{"compound": "tetragonal LuCu2O4", "space_group": "I4_1/a, no. 88", "method": "r2SCAN", "lattice constant a [Å]": 5.576, "unit cell dimension c [Å]": 9.509, "D_calc [g cm⁻³]": 8.223, "nearest-neighbor distance averaged over all atoms [Å]": 1.940, "smallest first-neighbour distance of oxygen [Å]": 1.875, "largest O–ligand distance in the first coordination shell [Å]": 1.897}
{"compound": "rhombohedral RbYO2", "space_group": "R-3m, no. 166", "method": "PBEsol", "lattice constant a [Å]": 3.462, "unit cell dimension c [Å]": 19.34, "D_calc [g cm⁻³]": 5.121, "nearest-neighbor distance averaged over all atoms [Å]": 2.447, "smallest first-neighbour distance of oxygen [Å]": 2.299, "largest O–ligand distance in the first coordination shell [Å]": 2.299, "observed": "a = 3.48, c = 19.5 Å (α-NaFeO2 type)"}